DFT results

Compound  Symmetry  Functional  Lowest optical phonon frequency at Γ (imaginary shown as negative) [cm-1]
monoclinic PtPd3Ag2  P2_1/m  PET-OMat-S (machine-learned potential)  54.74
cubic TiPdZnAl  F-43m  PET-OMAD-S (machine-learned potential)  115.6
tetragonal NbVRu2  P4/mmm  PET-MAD-S 1.6 (machine-learned potential)  92.41
rhombohedral NiAg2Al5  R3m  EAM (force field)  33.27
hexagonal Ti6AuAs2  P-62m  PET-MAD-S 1.6 (machine-learned potential)  101.1
tetragonal Sc4Ge2O  I4/mmm  MACE-MPA-0 (machine-learned potential)  103.3
tetragonal Pt3Ag5  P4/mmm  EAM (force field)  34.59
rhombohedral Cr2GaN  R3m  PET-OMat-S (machine-learned potential)  122.6
tetragonal TiNb2B2  P4/mbm  MACE-MPA-0 (machine-learned potential)  162.8
hexagonal Y2Fe3Al  P6_3/mmc  MACE-MPA-0 (machine-learned potential)  77.14
monoclinic PdGa3Sn  P2_1/m  DFT-PBEsol  25.19
hexagonal BaCdOS  P6_3mc  SevenNet-0 (machine-learned potential)  42.72
TaNbN  P-3m1  DFT-PBEsol  71.09
orthorhombic Rh3Co7  Amm2  DFT-PBEsol  138.9
Cs2PbCl2At2  I4/mmm  DFT-PBEsol  19.36
Sc5GaN6  C2/m  MACE-MPA-0 (machine-learned potential)  108.2
hexagonal Ca3STe2  P6_3/mmc  DFT-PBEsol  29.18
cubic Rh3Ni  Pm-3m  DFT-PBEsol  166.4
monoclinic Y3Cu4Si2  C2/m  PET-OMat-S (machine-learned potential)  52.56
ZrTi3Nb3  P21/m  MACE-MPA-0 (machine-learned potential)  -49.88
VNi2Zn  P4/mmm  DFT-PBEsol  153.5
monoclinic Y2Nb2C3  C2/m  DFT-PBEsol  149.2
AgCu4Al2  I4/mmm  PET-OMat-S (machine-learned potential)  88.74
Ge5Si3C2  Imm2  DFT-PBEsol  61.59